crystal, case, functional, remark, isotropic ⁶⁹Ga hyperfine coupling a [MHz], axial ⁶⁹Ga hyperfine coupling b (A∥ = a + 2b) [MHz]
GaN, "defect pair of In on the Ga site and Mg on the Ga site, charge 0, spin 1/2, about C1 symmetry, nucleus: Ga with 4 N at 1.92 to 1.95 Å, 5.05 Å from the atom with the most spin", DD-PBE0 on HSE06 geometries, may not be the lowest state of this charge; the cell is far too small for this state; sensitive to the k-mesh; the isotropic part lacks core polarization, -30.3, 1.57